formula & symmetry & functional & energy separation between the two highest valence bands [eV] \\
\hline
monoclinic Ag$_{2}$BaGeSeS$_{3}$ & Cm, #8 & r2SCAN+rVV10 & 1.35 \\
cubic Ba$_{4}$P$_{2}$S & Fd$\bar{3}$m, #227 & r2SCAN+rVV10 & 0.00 \\
orthorhombic Sr$_{3}$BCNCl$_{2}$ & Pnma, #62 & DFT-r2SCAN & 0.00 \\
orthorhombic BiCd$_{2}$O$_{6}$As & Cmc2$_{1}$, #36 & DFT-r2SCAN & 0.00 \\
cubic Rb$_{2}$Po & Fm$\bar{3}$m, #225 & r2SCAN+rVV10 & 0.00 \\
tetragonal AuYSe$_{2}$ & P$\bar{4}$2$_{1}$m, #113 & DFT-r2SCAN & 0.00 \\
triclinic ZnS$_{2}$O$_{6}$·6H$_{2}$O & P$\bar{1}$, #2 & r2SCAN+rVV10 & 0.11 \\
monoclinic C$_{11}$H$_{16}$NO$_{5}$P & P2$_{1}$, #4 & r2SCAN+rVV10 & 0.36 \\
monoclinic BiNaRb$_{2}$Cl$_{6}$ & P2$_{1}$/c, #14 & r2SCAN+rVV10 & 0.00 \\
rhombohedral RaFr$_{2}$P$_{2}$O$_{6}$ & R$\bar{3}$m, #166 & DFT-r2SCAN & 0.58 \\
monoclinic BaCsP$_{3}$ & C2/m, #12 & r2SCAN+rVV10 & 1.08 \\
trigonal La$_{2}$SiAt$_{2}$ & P$\bar{3}$m1, #164 & r2SCAN+rVV10 & 0.00 \\
triclinic Bi$_{2}$O$_{9}$Se$_{2}$ & P$\bar{1}$, #2 & DFT-r2SCAN & 0.01 \\
cubic SnIrNb & F$\bar{4}$3m, #216 & DFT-r2SCAN & 0.00 \\
BaCdSbF & P4/nmm & r2SCAN+rVV10 & 0.00 \\
monoclinic Cs$_{6}$HCl$_{3}$F$_{2}$ & C2/m, #12 & r2SCAN+rVV10 & 1.95 \\
monoclinic Tl$_{2}$K$_{3}$CsCl$_{6}$ & C2/m, #12 & r2SCAN+rVV10 & 0.00 \\
Ba2BiNbO6 & C2/m & DFT-r2SCAN & 1.49 \\
double perovskite PtZnLa$_{2}$O$_{6}$ & - & DFT-r2SCAN & 0.00 \\
trigonal SnBiLiTe$_{3}$ & P3m1, #156 & r2SCAN+rVV10 & 1.15 \\
cubic SnAuLa & F$\bar{4}$3m, #216 & DFT-r2SCAN & 0.00 \\
cubic ZnCd$_{7}$Te$_{8}$ & F$\bar{4}$3m, #216 & r2SCAN+rVV10 & 0.00 \\
tetragonal NaK$_{2}$SbSe$_{4}$ & I$\bar{4}$2m, #121 & r2SCAN+rVV10 & 0.00 \\
monoclinic C$_{10}$H$_{14}$Cl$_{4}$ & P2$_{1}$, #4 & r2SCAN+rVV10 & 0.00 \\
monoclinic Hf$_{2}$MgRb$_{2}$Se$_{6}$ & C2/m, #12 & r2SCAN+rVV10 & 0.00 \\
rhombohedral Cd$_{2}$BiLuO$_{6}$ & R$\bar{3}$, #148 & DFT-r2SCAN & 0.00 \\
rhombohedral ErCsS$_{2}$ & R$\bar{3}$m, #166 & r2SCAN+rVV10 & 0.00 \\
PbCd2F6 & C2/m & DFT-r2SCAN & 1.09 \\
cubic Be$_{17}$Ca$_{12}$O$_{29}$ & F$\bar{4}$3m, #216 & DFT-r2SCAN & 0.44 \\
orthorhombic ZnBe$_{2}$H$_{6}$ & Ibam, #72 & DFT-r2SCAN & 0.14 \\
C14H40Si6 & P-1 & r2SCAN+rVV10 & 0.11 \\
monoclinic RbHSO$_{4}$ & P2$_{1}$/c, #14 & DFT-r2SCAN & 0.00 \\